First-principles data

| Formula | System | Functional | Si(central)–N(leaving) bond length [Å] | Imaginary frequency (absolute value) [cm^-1] | Forming Si–O bond distance [Å] | Angle between the forming bond and the leaving-group bond [deg] |
|---|---|---|---|---|---|---|
| first TS on the Si-N cleavage pathway for H2PO4⁻ attack on the silicon nitride model cluster SiF3-NHSiH3 (solvent: water) | 3 further explicit waters, etchant at 1 mol/L, associative path; at this point: Si-O forms | B3LYP-D4/C-PCM | 1.662 | 32 | 3.109 | 64 |